## tetragonal Al₈Ni₄CoMn₃ (I4/mmm)
rVV10 results
magnetocrystalline anisotropy (positive for an easy axis): 0.051 meV/atom
magnetocrystalline anisotropy per volume (positive for an easy axis): 0.659 MJ/m³
orbital moment of the most magnetic element: 0.028 μB
energy of mixing from MnNiAl2 and CoNiAl2 in the P4/mmm structure: 15.41 meV/atom
Poisson's ratio (Hill average): 0.298
longitudinal speed of sound in a polycrystal: 6.574 km/s

## tetragonal RhCr (P4/mmm), (110) facet, 9.2 Å thick layer
DFT (LDA) results
remark: doubtful: it includes the strain energy of another functional's geometry
surface energy: 4.35 J/m2

## rhombohedral In₂Zn₂O₅ (R3m)
DFT (r2SCAN) results
formation energy: -1.66 eV/atom

## orthorhombic Zr₆HfC₂N₅ (Imm2), O_N center (site 4 of 5), 1-in-10 replacement
hybrid DFT (HSE06) results
density of states within about 0.4 eV of the Fermi level: 0.226 states/eV per atom

## cubic MgBa₂SO₆ (Fm3̄m), (110) facet, 8.2 Å thick layer
DFT (r2SCAN) results
surface energy: 1.09 J/m2

## monoclinic Ga₄In₄Se₇Te (Pm), Pb_In center (site 1 of 4), 1-in-8 replacement
GAM results
calculated gap between filled and empty levels: 0.000 eV

## cubic MoSrF₆ (Fm3̄m), (110) facet, 9.2 Å thick layer
DFT-PBEsol results
magnetic moment: 0.25 μB/atom

## hexagonal Pd₆BaSi₄ (P6̄m2), Siᵢ[0] center, supercell of 33 atoms
DFT (r2SCAN) results
density of states within about 0.4 eV of the Fermi level: 0.375 states/eV per atom

## KCNSe (Pbcm), (010) surface, 13.4 Å film
DFT (r2SCAN) results
surface energy: 0.20 J/m2

## tetragonal SnZrO₄ (I4₁/a)
DFT (r2SCAN) results
formation energy: -2.73 eV/atom

## tetragonal ordered Cd₀.₂Zn₀.₈O (I4̄)
r²SCAN+D4 results
formation energy: -1.56 eV/atom

## Mn4AuC2As (P-6m2), neutral Mn vacancy (site 2 of 2), 32-atom cell
DFT (r2SCAN) results
mean outward shift of the defect site's first shell of neighbours: 0.064 Å
largest shift of a host atom: 0.132 Å

## Ag2ClBr (I-42d), (110) surface, 4.2 Å film
DFT-PBEsol results
surface energy: 0.11 J/m2

## monoclinic Zn₂HgS₃ (P2₁), (110) facet, 11.4 Å thick layer
vdW-DF3-opt1 results
ionization potential: 6.06 eV

## strontium monogermanide, thin (001)-oriented layer, approximately 10 Å thick, with Ca on the outermost Sr sites
DFT-PBEsol results
calculated band gap: 0.00 eV

## tetragonal diiron boride (I4/mcm), Mo_Fe center, 1-in-16 replacement
hybrid DFT (HSE06) results
remark: doubtful
substitution energy: 0.48 eV

## tetragonal Al₄CuCo₃ (P4/mmm), (110) facet, 4.0 Å thick layer
r²SCAN+rVV10 results
work function: 4.83 eV

## orthorhombic RuTi₃ (Cmcm), (010) facet, 8.8 Å thick layer
r²SCAN+rVV10+SOC results
remark: doubtful: it includes the strain energy of another functional's geometry
surface energy: 2.30 J/m2

## orthorhombic BiSbOS₂ (Cmc2₁)
DFT-PBEsol results
median energy of the optical transitions: 3.351 eV
energy of mixing from Bi2OS2 and Sb2OS2 in the Cmc21 structure: 7.163 meV/atom
hole mass (harmonic mean over directions): 0.452 m_e

## monoclinic Zn₃Cd₂Be₂S₇ (Cm), V_Be[0] center (site 1 of 2), supercell of 42 atoms
RS-DDH results
remark: doubtful: the moment doesn't fit the electron count, so bands are partly filled on this k-mesh
calculated widest gap near the Fermi level: 2.631 eV
calculated gap between filled and empty levels: 0.000 eV
net spin moment of the cell: 0.999 μB
largest spin moment on one atom: 0.309 μB

## orthorhombic strontium zirconate (Pnma)
hybrid DFT (HSE06) results
onset of strong absorption (10 per μm): 5.789 eV
reflectance at 589 nm: 11.18 %
refractive index at 589 nm: 2.005
extinction coefficient at 589 nm: 0.000
refractive index at 193 nm: 2.642
extinction coefficient at 193 nm: 0.500

## Sc2CoAs (Amm2), (010) surface, 10.7 Å film
hybrid DFT (HSE06) results
remark: doubtful: it includes the strain energy of another functional's geometry
surface energy: 0.61 J/m2

## hexagonal Ga₄Ag₆Ca (P6̄m2), Pt_Ag center (10-fold site), 1-in-18 replacement
r²SCAN+rVV10 results
density of states within about 0.4 eV of the Fermi level: 0.348 states/eV per atom

## orthorhombic SbAsS₃ (Pnma), Pb_Sb center, 1-in-8 replacement
r²SCAN+D3(BJ) results
remark: doubtful: the cells may differ in a second way, such as a distortion that only some of them made, so their differences needn't come from the stated change
substitution energy: -0.14 eV

## Rb2PoCl6 (I4/m), (101) surface, 6.0 Å film
HSEsol results
calculated smallest direct gap: 4.614 eV

## GaAlSeS (P-3m1), neutral S vacancy, 32-atom cell
MN12-SX results
remark: doubtful: the cell, or its vacuum, may be too small for this result
calculated widest gap near the Fermi level: 1.386 eV
calculated gap between filled and empty levels: 1.386 eV

## ruthenium monoboride, thin (101̄0)-oriented layer, slab thickness of about 12 Å
HSEsol results
calculated band gap: 0.00 eV

## tetragonal Fe₃MnHf₄ (P4/mmm), (110) facet, 6.6 Å thick layer
DFT (r2SCAN) results
calculated band gap: 0.00 eV

## hexagonal Hf₂CSb (P6₃/mmc), (112̄0) facet, 6.8 Å thick layer
rev-vdW-DF2 results
work function: 4.07 eV

## tetragonal RuMoHf₂ (P4/mmm), (110) facet, 6.8 Å thick layer
hybrid DFT (HSE06) results
calculated band gap: 0.00 eV

## Co2Pd3Ni4 (C2/m), (001) surface, 11.0 Å film
DFT (r2SCAN) results
calculated band gap: 0.00 eV

## orthorhombic WVAsP (Pmn2₁)
DFT (r2SCAN) results
formation energy: -0.48 eV/atom